{"compound": "reaction of SiH(SiH3)2-SiH3 with H2O2/NH3 in water (Si-Si bond oxidation, silicon cluster model)", "system": "3 further explicit waters, etchant at 1 mol/L, its parts already together, multistep oxidation", "method": "ωB97M-V/C-PCM//B3LYP-D4", "remark": "this method missed its lab check; the change with temperature is unreliable", "log10 of the pseudo-first-order Eyring rate constant per bond in s⁻¹ at 80 °C and 1 mol/L preassociated etchant": -2.6}